{"compound": "BaTiO3", "space_group": "C222_1, #20", "system": "start: r²SCAN", "method": "GW (G₀W₀@r2SCAN)", "calculated E_gap [eV]": 3.92, "experimental value": "BaTiO3 (P4mm): band gap 3.3 eV (n-type)"}